DFT results

| formula | space group | case | method | density of states within about 0.4 eV of the Fermi level [states/eV per atom] |
|---|---|---|---|---|
| ordered PtS₀.₅Se₀.₅Te | No. 164 | Br on the S site, 1 in 6 | r2SCAN+D3(BJ) | 0.389 |